Simulation summary

otherwise H-covered Si(001)-2×1, reaction GaCl3(g) → GaCl2* + Cl* (dissociative adsorption) at the two atoms of one dimer (bare Ge and bare Ge), 2.36 nm² cell | ωB97M-V//r2SCAN+rVV10 (remark: not checked against measurements) | reaction energy at the most stable site found, from separated reactants to product: -2.29 eV
Ru(0001) (clean surface), reaction MoO2Cl2 → MoO2Cl* + Cl*, 1.01 nm² cell | r2SCAN+rVV10 (remark: not checked against measurements) | ΔE_rxn (separated reactants → adsorbed products, surface annealed): -4.22 eV
adsorbed Si2H6 + adsorbed Br → adsorbed SiH3SiH2 + adsorbed HBr on Si-terminated NbSi2(10-12) | r2SCAN+rVV10//rev-vdW-DF2 (remark: not checked against measurements) | reaction energy at infinite separation of the adsorbed species: 0.75 eV
dissociation step AlH3(N(CH3)3)(ad) → AlH3(ad) + N(CH3)3(ad) on the Mo(110) slab | RPBE//rev-vdW-DF2 (remark: this method puts whole depositions too far uphill) | reaction energy at infinite separation of the adsorbed species: 0.84 eV
HCOOH* + Cl* → HCOO* + HCl* on Rh(111) | r2SCAN+rVV10//rev-vdW-DF2 (remark: not checked against measurements; the slab's lower magnetic state isn't used) | reaction energy at infinite separation of the adsorbed species: 0.95 eV
a-WO3 surface (4.1 OH nm⁻²) representing the native oxide of tungsten, reaction HfCp(OMe)3 → Hf(C5H5)(OMe)2* + OMe* (HfCp(OMe)3 = (cyclopentadienyl)trimethoxohafnium), 1.46 nm² cell | r2SCAN+rVV10 (remark: not checked against measurements; one patch of a glass that a learned potential made; other bonds change too) | reaction energy before product desorption, relative to the separated reactants: -1.75 eV
Cu(111) (clean surface), reaction [C4H9S]* + Hf(OiPr)4 → OiPr* + [C4H9S]Hf(OiPr)3* (Hf(OiPr)4 = tetraisopropoxohafnium) at a full inhibitor layer of butanethiol (bound by BuSH → C4H9S* + ½ H2; 6.1 per nm²), 1.48 nm² cell | optB88-vdW//r2SCAN+rVV10 (remark: not checked against measurements; a product has no bond to the surface, and might desorb; a surface atom is drawn up, over an unknown barrier; the separated products may be too high) | ΔE_r for non-interacting reactants going to non-interacting products: 4.15 eV
surface reaction C2H2_ads → CHC_ads + H_ads on single-crystal Co(0001) | r2SCAN+rVV10//rev-vdW-DF2 (remark: not checked against measurements) | reaction energy at infinite separation of the adsorbed species: 0.32 eV
surface reaction CCHC(CHC)CHC_ads → CCHCCHC_ads + CHC_ads over Ni(111) | rev-vdW-DF2 (remark: not checked against measurements) | reaction energy at infinite separation of the adsorbed species: 0.28 eV
reaction Hf(N(CH3)2)2(NH)* → Hf(N(CH3)2)2* + NH* on Hf/N-terminated HfN(100) | RPBE//rev-vdW-DF2 (remark: this method puts whole depositions too far uphill; the program warned about an electronic state) | reaction energy at infinite separation of the adsorbed species: 1.26 eV
Cl–Si bond scission of SiCl* to Cl* + Si* over Ir(111) | optB88-vdW//rev-vdW-DF2 (remark: not checked against measurements) | reaction energy at infinite separation of the adsorbed species: 0.57 eV
Si(110), with one H on each top Si atom, reaction Si-H* + GeH4 → Si-GeH3* + H2, 1.25 nm² cell | optB88-vdW//r2SCAN+rVV10 (remark: not checked against measurements) | reaction energy (from the separated reactants to the separated products, with the product in its lowest form found): -0.28 eV